Simulation summary

| Compound | Symmetry | Case | Theory | Remark | Surface formation energy [J/m^2] |
|---|---|---|---|---|---|
| LiAl$_2$TaW$_2$N$_6$(001) surface | C222$_1$ | - | r2SCAN meta-GGA | may be polar | 2.66 |
| Zn$_2$Mo$_3$O$_8$(10$\bar{1}$3) surface | P6$_3$mc | - | r2SCAN meta-GGA | may be polar | 1.31 |
| BaGa4O7 | P63/m | (11-20) surface | r2SCAN meta-GGA | - | 1.17 |
| In3BiTe | P21/m | (001) surface | r2SCAN+rVV10 | - | 0.38 |
| Ba$_2$PdH$_4$(112) surface | I4/mmm | - | r2SCAN+rVV10 | - | 0.69 |
| CuHg$_2$AlTe$_4$(110) surface | I$\bar{4}$ | - | r2SCAN+rVV10 | - | 0.53 |
| Zn$_3$AsTe$_2$(310) surface | Cmc2$_1$ | - | r2SCAN+rVV10 | - | 0.43 |
| Li2MgSnSe4 | P21 | (10-1) surface | r2SCAN+rVV10 | - | 0.42 |